Computed values

[ωB97M-V//ωB97X-D3(BJ)] gaseous LaCl2(PMe3), name: dichloro(trimethylphosphine)lanthanum (remark: not checked against measurements): adiabatic ionization energy = 4.86 eV
[PBE0-D3(BJ)//ωB97X-D3(BJ)] gaseous WF5(NiPr2), name: (diisopropylamido)pentafluorotungsten (remark: not checked against measurements; the ion is at best metastable): adiabatic ionization energy = 8.76 eV
[CCSD(T)//ωB97X-D3(BJ)] gaseous V(iPr)Cl3, name: trichloro(isopropyl)vanadium (remark: not checked against measurements; this method's vertical and adiabatic electronic energies are in an impossible order, so at least one is poor): adiabatic ionization energy (the cation is rearranged) = 8.52 eV
[ωB97M-V//ωB97X-D3(BJ)] gaseous VCl3(NHtBu), name: (tert-butylamido)trichlorovanadium (remark: not checked against measurements; the double hybrid and the other functionals disagree; the ion is at best metastable): adiabatic ionization energy = 8.59 eV
[CCSD(T)//ωB97X-D3(BJ)] gaseous Fe(CO)3(OH2), name: aquatricarbonyliron (remark: not checked against measurements; a large triples correction; spin-contaminated; a ground state's spin is unsure): adiabatic ionization energy = 6.68 eV
[B2GP-PLYP-D3(BJ)//ωB97X-D3(BJ)] gaseous B(NH2)(NHtBu)2, name: aminobis(tert-butylamino)borane (remark: not checked against measurements): adiabatic ionization energy = 7.64 eV
[CCSD(T)//ωB97X-D3(BJ)] gaseous NiCl2(NHMe2), name: dichloro(dimethylamine)nickel (remark: not checked against measurements; a ground state's spin is unsure): adiabatic ionization energy (the cation is in loosely held pieces) = 9.62 eV